First-principles data

r²SCAN+rVV10 gives SnZnCu2TeSe3 [No. 8] a density of 5.83 g/cm³, an energy above competing phases of 30 meV/atom and a cohesive energy of 3.40 eV/atom.
r2SCAN meta-GGA predicts that Er3Zr3RuPd2 [P-62m] has a density of 9.09 g/cm³ and a states at Fermi level of 1.15 per eV per atom.
r²SCAN+U gives W(AsO3)(AsO4) [P213] a density of 5.14 g/cm³ and an energy above competing phases of 95 meV/atom.
r2SCAN meta-GGA predicts that CuBS2 [No. 92] has a density of 3.89 g/cm³ and a cohesive energy of 4.34 eV/atom.
r2SCAN meta-GGA predicts that Pt3Ni2Fe [No. 65] has a density of 15.69 g/cm³, an energy above competing phases of -7 meV/atom, a cohesive energy of 5.40 eV/atom and a states at Fermi level of 0.59 per eV per atom.
r2SCAN meta-GGA predicts that Lu2Pr2SrO7 [No. 4] has a density of 7.49 g/cm³ and an energy above competing phases of 31 meV/atom.
r2SCAN meta-GGA predicts that NaLa2SbO6 [P21/c] has a density of 6.21 g/cm³, an energy above competing phases of -17 meV/atom and a cohesive energy of 5.67 eV/atom.
r2SCAN meta-GGA predicts that Al7Cu24Sc [No. 225] has a density of 7.42 g/cm³, an energy above competing phases of 45 meV/atom, a cohesive energy of 4.00 eV/atom and a states at Fermi level of 0.28 per eV per atom.